DFT results

DD-PBE0 on HSE06 geometries run on 2H-aluminum nitride, nearest-neighbor Ti_Al–Li_Al pair, charge 0, spin 1/2, about Cs symmetry, nucleus: Ti with 4 N at 1.84 to 1.93 Å, part of the defect, 4.97 Å from the atom with the most spin finished: net unpaired spin inside the atomic Voronoi polyhedron = 0.002 electrons
TASK run on O-vacancy defect near the interface between HfO2 and GaAs(110), a-HfO2 region, 2.0 Å from interface 1 (top face of GaAs(110) facing HfO2), 3-fold coordinated to Hf (remark: one site in one model; a metastable level in HSE06; the same calculation in HSE06 missed its lab check) finished: energy of the -1/-2 transition level relative to the valence-band edge of GaAs = 0.89 eV
r²SCAN+rVV10 run on ordered GeSe0.75S0.25 (P-1), point defect Pd_Ge, at the 2i position of the ordered alloy, a site surrounded by 1 S and 2 Se atoms at 2.53 Å on average finished: Bader charge on Pd for defect charge state q = 0 = 0.11 e, Bader charge on Pd for defect charge state q = -1 = 0.06 e, Bader charge on Pd for defect charge state q = -2 = -0.06 e
BEEF-vdW on rescaled rev-vdW-DF2 geometries run on Pd in place of one Si atom in the top plane of the Si/Ti-terminated C54-TiSi2(131) surface, axes a < b < c (remark: the same calculation in rev-vdW-DF2 missed its lab check on pure metals) finished: Pd-for-Si substitution energy vs. solid palladium and silicon = 0.19 eV, energy change on moving the impurity to this site from an equivalent site 4.6 Å below the surface = -1.08 eV
PBEsol ΔSCF on r²SCAN geometries run on Mo(110)-electrode/monoclinic HfO2(010)/Mo(110)-electrode structure, O atom (bonded to 4 Hf at 2.09 to 2.21 Å; 2.6 Å from the defect's centre; 4.0 Å into the monoclinic HfO2(010) from the electrode's outer plane) at interstitial O (1.5 Å outside the electrode's outer plane) in a stack (remark: atoms' shifts narrowly missed their lab check; one small model of the interface) finished: O 1s core-level shift relative to the same atom in the defect-free structure = -0.06 eV, initial-state O 1s binding energy shift relative to the same atom in the defect-free structure = -0.19 eV, ΔE_B^final(O 1s), screening term only, vs. the same atom without the defect = 0.13 eV
rev-vdW-DF2 run on interstitial S in the Mo(100) subsurface, S coverage of 1.3 atoms/nm², most favorable site 2.15 to 4.3 Å beneath the surface finished: ν_min(S) (lowest of 3 modes, fixed host) = 361 cm^-1, vibrational wavenumber of S in the frozen host (intermediate mode of three) = 362 cm^-1, S vib. freq. (fixed host, max. of 3 modes) = 564 cm^-1
PBEsol ΔSCF on HSE06 geometries run on amorphous SiO2 on amorphous InGaZnO4 (model 2), In atom (bonded to 4 O at 2.10 to 2.12 Å and 1 N at 2.13 Å; bonded to the added N; 0.1 Å into the amorphous InGaZnO4 from the interface) at an O vacancy with added N (charge -1; 1.7 Å into the amorphous SiO2 from the interface) in a stack (remark: atoms' shifts narrowly missed their lab check; one small model of the interface) finished: In 3d core-level shift relative to the same atom in the defect-free structure = -0.33 eV, initial-state In 3d binding energy shift relative to the same atom in the defect-free structure = -0.26 eV, ΔE_B^final(In 3d), screening term only, vs. the same atom without the defect = -0.07 eV
PBEsol on HSE06 geometries run on monoclinic hafnium oxide, point defect Ir_i, charge +2, spin 1/2, about Ci symmetry, nucleus: Hf with 7 O at 2.02 to 2.29 Å, 4.73 Å from the atom with the most spin, mean of 2 alike (remark: hardly checked against measurements for such a metal; the isotropic part lacks core polarization) finished: isotropic hyperfine coupling constant of ¹⁷⁷Hf = 8.10 MHz, dipolar ¹⁷⁷Hf hyperfine coupling constant T (A∥ = a_iso + 2T) = 1.84 MHz
LAK on r²SCAN geometries run on BN in the cubic F-43m structure with 6.25% of the N atoms replaced by S (5.3×10²¹ cm⁻³), non-SOC calculation, ordered array of neutral impurities, host at its undoped r2SCAN lattice constants (remark: not checked against measurements) finished: center of the conduction-band S d level relative to the valence band edge = 7.85 eV, lower edge of the resonant S d level in the CB with respect to the VBM = 7.59 eV, top of the S d states in the conduction band, measured from the valence band maximum = 8.15 eV, occupancy of the S d level in the conduction band = 0.0 %, S-projected weight of the S d resonance in the conduction band = 34 %
DFT (r2SCAN) run on Ga2O3 in the amorphous phase, O atom (bonded to 3 Ga; 2.55 Å from the defect) at an O vacancy holding one H (charge -1; as H on metal; the missing O was bonded to 3 Ga; nearest metals Ga at 2.0 Å, Ga at 2.0 Å, Ga at 2.6 Å, Ga at 2.7 Å and Ga at 3.0 Å) (remark: such values missed their lab check; a learned potential made the glass; metals trap two of the electrons) finished: ¹⁷O quadrupolar coupling constant C_Q = 3.74 MHz, EFG tensor asymmetry = 0.10
TASK run on an O vacancy with Mg in place of Hf beside it near the interface of monoclinic HfO2(001) on amorphous SiO2, 0.2 Å into the monoclinic HfO2 from interface 1 (remark: one site in one model; shallow levels aren't counted; the defect moves or rebonds away from this site; a nearby site is lower; a lower state of another sort isn't counted) finished: preferred charge state with E_F at the top of the valence band of monoclinic HfO2 = 2 e, lowest-formation-energy charge state for E_F at the conduction band edge of m-HfO2 = -2 e
HISS run on F on O's site in amorphous InGaZnO4 (cooled at 3 K/ps), at an O site originally bonded to Ga at 1.89 Å, Ga at 1.89 Å, Ga at 1.92 Å, Fermi level at the conduction band minimum, against ½F2 and ½O2 (remark: a learned potential made the glass; not checked against measurements; one site in one model; includes a lasting rearrangement of the glass) finished: defect formation energy, q = +1 = -0.91 eV
rev-vdW-DF2 run on WO2_ad on the Si termination of tetragonal WSi2(112) already bearing O adatoms at an areal density of 12.1 nm⁻², surface cell area 1.24 nm² (remark: the surface itself rearranges; the layer rearranges into a higher form than its reference, and a lower one may exist; an adsorbed state may be short-lived; may include a further rebuilding of the surface) finished: net QTAIM charge on the adsorbate = -1.22 e, work function change upon adsorption, ΔΦ = 0.10 eV, highest unscaled harmonic adsorbate frequency ω_max = 758 cm^-1
LAK on r²SCAN geometries run on amorphous In-Ga oxide (In:Ga = 1:5), hydroxyl's H at interstitial H (charge +1) (remark: such values missed their lab check, which had only other elements; a learned potential made the glass; some sites include a lasting rearrangement of the glass) finished: ²H C_Q magnitude (mean of 32 sites) = 0.223 MHz, smallest absolute ²H quadrupole coupling constant C_Q among 32 sites = 0.111 MHz, max abs(C_Q) for ²H over 32 sites = 0.291 MHz, 1σ variation over 32 sites in the unsigned ²H NMR quadrupolar coupling C_Q = 0.050 MHz, size of the quadrupole coupling C_Q of ²H, mean over the 14 sites where its O is bonded to 2 Ga = 0.228 MHz, ²H quadrupole coupling e²qQ/h (C_Q), average magnitude over the 5 sites with the H-bearing O bonded to 2 In and 1 Ga = 0.253 MHz
DFT (r2SCAN) run on amorphous In-Ga-Zn-O (In:Ga:Zn = 2:1:2), O atom (bonded to 2 In and 2 Zn; 3.59 Å from the defect) at an O vacancy (charge +2; the missing O was bonded to 2 In and 1 Zn; nearest metals In at 1.7 Å, In at 2.4 Å, Zn at 2.8 Å, Ga at 3.1 Å and Zn at 3.5 Å) (remark: such values missed their lab check; a learned potential made the glass; the sign means little, as η is near 1) finished: ¹⁷O quadrupolar coupling constant C_Q = 2.92 MHz, EFG tensor asymmetry = 1
LAK on r²SCAN geometries run on amorphous In-Ga-Zn-O (In:Ga:Zn = 10:1:1), H atom (of a hydroxyl; nearest O at 0.979 and 1.93 Å; its O has Zn at 2.00 Å (which has 5 O), In at 2.26 Å (6 O), In at 2.33 Å (6 O)) at an O vacancy holding two H (charge +2; as one H on metal and a hydroxyl; the missing O was bonded to 3 In and 1 Ga; nearest metals Ga at 1.8 Å, In at 2.2 Å, In at 2.5 Å, In at 2.8 Å and In at 3.6 Å) (remark: such values missed their lab check, which had only other elements; a learned potential made the glass; includes a lasting rearrangement of the glass) finished: ²H quadrupole coupling constant C_Q = 0.251 MHz, EFG tensor asymmetry = 0.04
DFT (PBEsol) run on α-cristobalite SiO2(101) with a single-silanol density of 4.9 nm⁻², band of the Si-O stretch of O bonded to Hf and Si (mixed with the Hf-O stretch of O bonded to Hf and Si; one mode per cell) at the reacting site after the step O-H* + HfI4 → O-HfI3* + HI, cell area 1.6 nm² (remark: not checked against measurements; the product may have lower forms) finished: out-of-plane IR intensity per cell = 430 km/mol
DFT (r2SCAN) run on regular Si-O bond near the interface of nitrided SiO2 on the Si(001) surface, 0.9 Å into the amorphous SiO2 from interface 1, total charge 0, reaction: among the atoms of Si-O + H2O, a step that breaks O-H and forms Si-O and O-H (remark: one path at one site in one model; not checked against measurements) finished: final-state energy relative to the isolated neutral site and gas-phase H2O = 1.35 eV
hybrid DFT (HSE06) run on wurtzite gallium nitride, nearest-neighbor N_i–Mn_Ga pair, charge -1, spin 2, about Cs symmetry, nucleus: Ga with 4 N at 1.85 to 1.94 Å, 3.36 Å from the atom with the most spin, mean of 2 alike (remark: the isotropic part lacks core polarization) finished: ⁶⁹Ga A-tensor eigenvalue of least magnitude = 12.5 MHz, ⁶⁹Ga principal hyperfine coupling constant (second largest in magnitude) = 13.4 MHz, gallium-69 hyperfine parameter along the principal axis of strongest coupling = 16.0 MHz
DFT (r2SCAN) run on amorphous indium gallium oxide with an atomic In:Ga ratio of 2:1, O atom (bonded to 2 In and 1 Ga; 3.91 Å from the defect) at an O vacancy holding two H (charge +2; as one H on metal and a hydroxyl; the missing O was bonded to 1 In and 2 Ga; nearest metals Ga at 2.0 Å, Ga at 2.1 Å, In at 2.4 Å, In at 3.0 Å and Ga at 3.7 Å) (remark: such values missed their lab check; a learned potential made the glass) finished: ¹⁷O quadrupolar coupling constant C_Q = 5.65 MHz, EFG tensor asymmetry = 0.22
DFT (r2SCAN) run on V_GaH_3 complex near the Al2SiO5/GaN(0001) interface, distance from interface 1 3.5 Å, within GaN, (0001) Ga-face in contact with Al2SiO5 (remark: one site in one model; the defect moves or rebonds away from this site; includes a wider rearrangement of the stack; not checked against measurements) finished: binding energy (positive if bound) relative to 3 separate atoms of interstitial H 5.1 Å into the GaN (Fermi level at mid-gap of GaN) = 9.74 eV
r²SCAN+rVV10 run on Ge(100)-(2×1), with one H on each dimer atom, band of the C-H stretch of CH2 bonded to C and N (the lower in wavenumber of 2 such; one mode per cell) at the reacting site after the step Ge-H* + Hf(NEtMe)4 → Ge-NEtMe* + HfH(NEtMe)3, 1.3 nm² cell (remark: the product may have lower forms) finished: bond length averaged over the stretching bonds = 1.107 angstrom, Cartesian IFC between the bonded atoms in the bond direction = 25.7 eV/Å²
r²SCAN ΔSCF on r²SCAN+rVV10 geometries run on adsorbate-free Pt(111), O atom (in C4H10AlO; bonded to C and Al, and to Pt of the surface) of the adsorbed product of the step AlMe2(OiPr) → AlMe(OiPr)* + Me*, surface coverage 0.94 nm⁻² (remark: its lab check passed, but had no case like this; the program warned about the relaxation's electronic state; the product may have lower forms) finished: BE(O 1s) relative to the Fermi edge with single-line experimental calibration = 530.51 eV
DD-PBE0 on HSE06 geometries run on sapphire (alumina), nearest-neighbor Ga_Al–C_Al pair, charge +2, spin 1/2, about C1 symmetry, nucleus: O with 3 Al at 1.86 to 2.02 Å, with the most spin finished: ¹⁷O A_iso = -58.0 MHz, axial component of the ¹⁷O hyperfine tensor, (A∥ − A_iso)/2 = -125 MHz, eQV_zz/h at the ¹⁷O nucleus = -13.3 MHz, net unpaired spin inside the atomic Voronoi polyhedron = 0.803 electrons